DFT results

Crystal & Space group & System & Functional & Remark & Result \\
\hline
GeMgS2 & R-3m & - & r2SCAN meta-GGA & - & frequency of the lowest Γ-point optical mode (negative values denote imaginary frequencies) -32.71 1/cm \\
zincblende magnesium selenide & F-43m & -1.5% (110) biaxial strain & DFT (PBEsol) & - & frequency of the lowest Γ-point optical mode (negative values denote imaginary frequencies) 274.9 1/cm; κ_l,avg (300 K) 17.27 W/m·K; average κ_L at 300 K (isotopically pure) 18.41 W/m·K \\
AgBaSr & I4mm & - & HSE06 hybrid DFT & - & frequency of the lowest Γ-point optical mode (negative values denote imaginary frequencies) 52.76 1/cm \\
nitrogen dioxide & Im-3 & - & HSE06+D3 & - & frequency of the lowest Γ-point optical mode (negative values denote imaginary frequencies) 50.63 1/cm \\
Mg2ScPd3 & P4/mmm & - & HSE06 hybrid DFT & - & frequency of the lowest Γ-point optical mode (negative values denote imaginary frequencies) 87.93 1/cm \\
CaPdZn6 & P4/mmm & - & HSE06 hybrid DFT & - & frequency of the lowest Γ-point optical mode (negative values denote imaginary frequencies) 45.39 1/cm \\
BeCu2PbSe4 & I-42m & - & DFT (PBEsol) & - & frequency of the lowest Γ-point optical mode (negative values denote imaginary frequencies) 55.38 1/cm \\
CdCu2SSe3Si & Cm & +1.6% strain applied along the [100] axis & PBE0 & - & frequency of the lowest Γ-point optical mode (negative values denote imaginary frequencies) 51.29 1/cm \\
RbSTeY & R3m & with the lattice vectors of CsYSTe & PET-MAD-S 1.6 (machine-learned potential) & - & frequency of the lowest Γ-point optical mode (negative values denote imaginary frequencies) 59.26 1/cm \\
Al3PSb2 & P3m1 & with the lattice vectors of Ga3PSb2 & PET-OMat-S (machine-learned potential) & - & frequency of the lowest Γ-point optical mode (negative values denote imaginary frequencies) 43.98 1/cm \\
Ge3LaRh & I4mm & with the lattice vectors of LaCoGe3 & PET-OMAD-S (machine-learned potential) & - & frequency of the lowest Γ-point optical mode (negative values denote imaginary frequencies) 94.76 1/cm \\
Y2Ir2Cu & Immm & -4.5% uniaxial strain along [010], other dimensions held & MACE-MPA-0 (machine-learned potential) & - & frequency of the lowest Γ-point optical mode (negative values denote imaginary frequencies) 83.41 1/cm \\
Al4As4SZn & R3m & - & PET-OMat-S (machine-learned potential) & - & frequency of the lowest Γ-point optical mode (negative values denote imaginary frequencies) 51.02 1/cm \\
AlB6N4P3 & R3m & -1.5% biaxial strain in the (0001) plane & DFT (PBEsol) & - & frequency of the lowest Γ-point optical mode (negative values denote imaginary frequencies) 91.75 1/cm \\
InPO4 & Cmmm & - & HSE06 hybrid DFT & doubtful: two programs disagree under PBEsol & frequency of the lowest Γ-point optical mode (negative values denote imaginary frequencies) 35.71 1/cm \\
Cl6LiRbTe & P312 & - & r2SCAN meta-GGA & - & frequency of the lowest Γ-point optical mode (negative values denote imaginary frequencies) 45.77 1/cm; mean clamped-ion dielectric constant 2.938; directionally averaged long-wavelength refractive index 1.714; n_e − n_o -0.131 \\